{"formula": "amorphous In-Zn oxide (In:Zn = 1:3)", "case": "Zn atom (neighbours O at 1.98, 2.00, 2.02 and 2.04 Å; H at 1.77 Å; nearest metal Zn at 3.00 Å; 1.77 Å from the defect) at an O vacancy holding two H (charge +1; as two H on metals; the missing O was bonded to 4 Zn; nearest metals Zn at 1.7 Å, Zn at 2.0 Å, Zn at 2.5 Å, Zn at 3.2 Å and Zn at 3.5 Å)", "xc": "r²SCAN", "remark": "a learned potential made the glass; the structure isn't a minimum in HSE06; this form is never the stable one in HSE06", "integrated s spin density within the atom's PAW sphere [electrons]": -0.011, "p contribution to the atom's net spin in its projector augmented-wave (PAW) sphere [electrons]": -0.010, "d-orbital spin population in the atom's PAW sphere [electrons]": 0.080}
{"formula": "amorphous InGaZnO4", "case": "Zn atom (neighbours O at 1.94, 1.98 and 2.06 Å; H at 1.72 and 1.74 Å; nearest metal Zn at 2.71 Å; 1.72 Å from the defect) at an O vacancy holding two H (charge +1; as two H on metals; the missing O was bonded to 1 Ga and 3 Zn; nearest metals Zn at 1.8 Å, Zn at 1.9 Å, Zn at 2.6 Å, Ga at 3.1 Å and In at 3.4 Å)", "xc": "r²SCAN", "remark": "a learned potential made the glass; the structure isn't a minimum in HSE06; this form is never the stable one in HSE06", "integrated s spin density within the atom's PAW sphere [electrons]": -0.011, "p contribution to the atom's net spin in its projector augmented-wave (PAW) sphere [electrons]": -0.001, "d-orbital spin population in the atom's PAW sphere [electrons]": 0.076}
{"formula": "amorphous oxide of Ga and Zn in the atomic ratio 1:1", "case": "H atom (neighbours Zn at 1.72 Å (which has 5 O), Zn at 1.81 Å (4 O); nearest O at 2.49 and 2.53 Å) with the most spin in its sphere at interstitial H (charge 0; as H on metal; nearest metals Zn at 1.7 Å, Zn at 1.8 Å, Ga at 3.2 Å, Ga at 3.3 Å and Ga at 3.3 Å)", "xc": "LAK on r²SCAN geometries", "remark": "a learned potential made the glass; the structure isn't a minimum in HSE06; this form is never the stable one in HSE06", "integrated s spin density within the atom's PAW sphere [electrons]": 0.185}
{"formula": "amorphous Ga₂O₃ (a-Ga₂O₃)", "case": "O atom (neighbours Ga at 1.83 Å (which has 4 O), Ga at 1.84 Å (4 O), Ga at 1.90 Å (3 O); 2.99 Å from the defect) at an O vacancy holding one H (charge 0; as H on metal; the missing O was bonded to 4 Ga; nearest metals Ga at 1.6 Å, Ga at 2.0 Å, Ga at 2.2 Å, Ga at 2.2 Å and Ga at 3.3 Å)", "xc": "LAK on r²SCAN geometries", "remark": "a learned potential made the glass; it may ionize in a larger cell; this form is never the stable one in HSE06", "integrated s spin density within the atom's PAW sphere [electrons]": 0.011, "p contribution to the atom's net spin in its projector augmented-wave (PAW) sphere [electrons]": 0.045}
{"formula": "amorphous In-Ga oxide (In:Ga = 1:2)", "case": "In atom (neighbours O at 2.05, 2.05, 2.13, 2.19 and 2.23 Å; nearest metal Ga at 3.11 Å; 4.66 Å from the defect) at an O vacancy (charge +1; the missing O was bonded to 3 Ga; nearest metals Ga at 1.8 Å, Ga at 2.3 Å, Ga at 2.7 Å, Ga at 2.9 Å and Ga at 3.0 Å)", "xc": "r²SCAN", "remark": "a learned potential made the glass; it may ionize in a larger cell; this form is never the stable one in HSE06", "integrated s spin density within the atom's PAW sphere [electrons]": 0.005, "p contribution to the atom's net spin in its projector augmented-wave (PAW) sphere [electrons]": 0.002, "d-orbital spin population in the atom's PAW sphere [electrons]": 0.001}
{"formula": "amorphous InGaZnO_x (In/Ga/Zn molar ratio 1/3/6)", "case": "Ga atom (neighbours O at 1.84, 1.84, 1.85 and 1.87 Å; nearest metal Zn at 2.95 Å; 2.94 Å from the defect) at interstitial H (charge 0; as H on metal; nearest metals Zn at 1.8 Å, Zn at 1.8 Å, Ga at 2.9 Å, Ga at 2.9 Å and Zn at 3.2 Å)", "xc": "r²SCAN", "remark": "a learned potential made the glass; the structure isn't a minimum in HSE06; this form is never the stable one in HSE06", "integrated s spin density within the atom's PAW sphere [electrons]": -0.002, "p contribution to the atom's net spin in its projector augmented-wave (PAW) sphere [electrons]": -0.003, "d-orbital spin population in the atom's PAW sphere [electrons]": 0.003}
{"formula": "amorphous oxide of Ga and Zn in the atomic ratio 5:1", "case": "H atom (neighbours Ga at 1.57 Å (which has 3 O), Ga at 2.08 Å (4 O); nearest O at 2.53 and 2.67 Å) at an O vacancy holding one H (charge 0; as H on metal; the missing O was bonded to 3 Ga; nearest metals Ga at 1.7 Å, Ga at 2.2 Å, Ga at 2.4 Å, Ga at 3.1 Å and Zn at 3.5 Å)", "xc": "LAK on r²SCAN geometries", "remark": "a learned potential made the glass; this form is never the stable one in HSE06", "integrated s spin density within the atom's PAW sphere [electrons]": 0.031}
{"formula": "amorphous InGaZnO_x (In/Ga/Zn molar ratio 1/2/1)", "case": "O atom (neighbours Ga at 1.86 Å (which has 3 O), Ga at 1.99 Å (6 O), In at 2.11 Å (6 O), In at 2.57 Å (5 O); 2.87 Å from the defect) at an O vacancy holding one H (charge 0; as H on metal; the missing O was bonded to 2 Ga and 1 Zn; nearest metals Ga at 1.6 Å, Zn at 2.1 Å, Ga at 2.3 Å, Ga at 3.1 Å and Zn at 3.1 Å)", "xc": "HSE06 on r²SCAN geometries", "remark": "a learned potential made the glass; this form is never the stable one in HSE06", "integrated s spin density within the atom's PAW sphere [electrons]": 0.005, "p contribution to the atom's net spin in its projector augmented-wave (PAW) sphere [electrons]": 0.056}
{"formula": "amorphous InGaZnO_x (In/Ga/Zn molar ratio 3/2/1)", "case": "Zn atom (neighbours O at 1.93, 1.99, 2.01 and 2.12 Å; H at 1.68 Å; nearest metal In at 3.06 Å; 1.68 Å from the defect) at interstitial H (charge 0; as H on metal; nearest metals Zn at 1.7 Å, Ga at 2.5 Å, In at 2.8 Å, Ga at 2.9 Å and In at 2.9 Å)", "xc": "r²SCAN", "remark": "a learned potential made the glass; this form is never the stable one in HSE06", "integrated s spin density within the atom's PAW sphere [electrons]": -0.014, "p contribution to the atom's net spin in its projector augmented-wave (PAW) sphere [electrons]": 0.000, "d-orbital spin population in the atom's PAW sphere [electrons]": 0.107}
{"formula": "amorphous oxide of Ga and Zn in the atomic ratio 2:1", "case": "O atom (neighbours Ga at 1.83 Å (which has 4 O), Ga at 1.84 Å (3 O), Zn at 2.07 Å (5 O); 3.01 Å from the defect) at an O vacancy (charge +1; the missing O was bonded to 3 Ga; nearest metals Ga at 1.8 Å, Ga at 1.8 Å, Ga at 2.6 Å, Ga at 3.5 Å and Ga at 3.5 Å)", "xc": "LAK on r²SCAN geometries", "remark": "a learned potential made the glass; this form is never the stable one in HSE06", "integrated s spin density within the atom's PAW sphere [electrons]": 0.006, "p contribution to the atom's net spin in its projector augmented-wave (PAW) sphere [electrons]": 0.059}
{"formula": "amorphous InGaZnO_x (In/Ga/Zn molar ratio 1/1/4)", "case": "O atom (neighbours Ga at 1.81 Å (which has 3 O), Zn at 2.02 Å (5 O), In at 2.14 Å (5 O); 2.98 Å from the defect) at an O vacancy (charge +1; the missing O was bonded to 2 Ga and 1 Zn; nearest metals Ga at 1.6 Å, Zn at 1.8 Å, Ga at 2.0 Å, Ga at 3.3 Å and Ga at 3.4 Å)", "xc": "LAK on r²SCAN geometries", "remark": "a learned potential made the glass; it may ionize in a larger cell; this form is never the stable one in HSE06", "integrated s spin density within the atom's PAW sphere [electrons]": 0.004, "p contribution to the atom's net spin in its projector augmented-wave (PAW) sphere [electrons]": 0.062}
{"formula": "amorphous InGaZnO_x (In/Ga/Zn molar ratio 4/2/3)", "case": "In atom (neighbours O at 2.11, 2.13, 2.14, 2.15 and 2.16 Å; nearest metal Zn at 3.03 Å; 3.25 Å from the defect) at an O vacancy (charge +1; the missing O was bonded to 1 In, 1 Ga and 1 Zn; nearest metals Ga at 1.7 Å, In at 2.0 Å, Zn at 2.3 Å, In at 3.2 Å and Zn at 3.4 Å)", "xc": "HSE06 on r²SCAN geometries", "remark": "a learned potential made the glass; this form is never the stable one in HSE06", "integrated s spin density within the atom's PAW sphere [electrons]": -0.001, "p contribution to the atom's net spin in its projector augmented-wave (PAW) sphere [electrons]": -0.001, "d-orbital spin population in the atom's PAW sphere [electrons]": 0.000}
{"formula": "amorphous InGaZnO_x (In/Ga/Zn molar ratio 1/4/1)", "case": "Ga atom (neighbours O at 1.82, 1.83 and 1.93 Å; nearest metal Ga at 2.89 Å; 1.74 Å from the defect) with the most spin in its sphere at an O vacancy (charge +1; the missing O was bonded to 3 Ga; nearest metals Ga at 1.7 Å, Ga at 1.9 Å, Ga at 2.6 Å, Zn at 3.4 Å and Ga at 3.4 Å)", "xc": "r²SCAN", "remark": "a learned potential made the glass; this form is never the stable one in HSE06", "integrated s spin density within the atom's PAW sphere [electrons]": 0.072, "p contribution to the atom's net spin in its projector augmented-wave (PAW) sphere [electrons]": 0.096, "d-orbital spin population in the atom's PAW sphere [electrons]": 0.011}